DFT results

Crystal	Symmetry	Case	Method	Remark	Electron effective mass m* [m_0]	experiment
CuPS3	P42/mnm	at 2 GPa	HSE06 hybrid DFT	-	1.22	-
GeF4	C2/c, No. 15	-	rVV10	-	0.71	-
SrCaPb4O10	P1	-	DFT (PBEsol)	-	0.33	-
SnC2N2Se2	P-1, No. 2	under 3 GPa	vdW-DF	doubtful	1.41	-
AlCuS2	R-3m	on the lattice of ScCuS2	revTPSS	-	0.39	unstrained AlCuS2 (I-42d): electron mass 0.12 m_e (single crystal, exciton reflectivity analysis)
RbBaCl3	P4/mbm, No. 127	-	HSE06 hybrid DFT	-	0.47	-
In3GaSe3S	Cm, No. 8	+2% equibiaxial strain in (100)	r2SCAN+D3(BJ)	-	0.12	-
Cd5SeTe4	I-4, No. 82	under +2.25% shear between [110] and [001]	r2SCAN meta-GGA	-	0.09	-
Rb3TaS4	I-43m, No. 217	-	r2SCAN meta-GGA	-	0.94	-
Ca3CdO4	Pmmm	-	r2SCAN meta-GGA	-	0.37	-
coesite (SiO2)	-	-1% equibiaxial strain in (100)	r2SCAN meta-GGA	-	0.47	SiO2 (amorphous): electron mass 0.5 m_e (film, tunnelling effective mass, thermally grown thin oxide, Fowler-Nordheim tunnelling)
In7NP6	I-4m2, No. 119	-	r2SCAN meta-GGA	-	0.06	-
alpha-tetrathiafulvalene (C6H4S4)	P21/c	-	r2SCAN+D3(BJ)	doubtful	1.32	-
MgBe3SeTe3	Amm2, No. 38	-	GAM	-	0.29	-
AgAu3Bi4O8	Imm2, No. 44	-	r2SCAN meta-GGA	-	0.37	-
AgGaSe2	P4_2/m, No. 84	in the unit cell of AuGaSe2	DFT (PBEsol)	-	0.78	-
Sc2Se3	Fddd	+1.5% uniaxial strain along [001]	r2SCAN meta-GGA	doubtful	0.45	-
MgV2O5	Cmcm, No. 63	-	DFT (PBEsol)	-	2.29	-
monoclinic AlNbO4	-	uniaxial strain ∥ [010]: -1.6%	AM05	doubtful	1.30	-
SiSn	P3m1, No. 156	-	HSE06 hybrid DFT	-	0.14	-
GeH2Br2	C2/m, No. 12	-	r2SCAN+rVV10	-	0.41	-
Rb2Sb2TeSe3	P1, No. 1	-	DFT (PBEsol)	-	0.40	-
C8H8I4	P2_1/c, No. 14	uniaxial strain ∥ [010]: +1%	r2SCAN+D3(BJ)	-	1.77	-
TiSn4S8Se2	C2/m, No. 12	-	r2SCAN+D3(BJ)	-	1.15	-
B3 BeS	-	+1.5% equibiaxial strain in (111)	mBJ	-	0.41	-
Pb3HfTiMnO9	P3m1, No. 156	-	r2SCAN meta-GGA	-	0.88	-
CAl4Br6O	R3m, No. 160	in the unit cell of CAl4Cl6O	DFT-LDA	doubtful: this method may have relaxed the cell to another structure than the given one	0.53	-
CH3N3O2S	P-1, No. 2	+3% strain along the [001] axis, no transverse cell relaxation	DFT-LDA	-	6.57	-
CsHgGaF6	P312, No. 149	under +4.5% shear between [11-20] and [1-100]	r2SCAN meta-GGA	-	0.79	-
GaAl3P2Sb2	Amm2, No. 38	-3% strain along the [001] axis, no transverse cell relaxation	HSE06 hybrid DFT	-	0.22	-
C10H24P2O4	C2/m, No. 12	-	r2SCAN+D3(BJ)	doubtful: the cell isn't fully relaxed	1.98	-
Lu2TaNbO8	P-1	-	DFT (PBEsol)	-	3.63	-